Calculated properties

1. Hf3RuRh4 [Pbam]: GGA-PBEsol shear modulus 77 GPa, Young's modulus 206 GPa
2. Co5Si3 [P63/mcm]: r²SCAN shear modulus 88 GPa, Young's modulus 231 GPa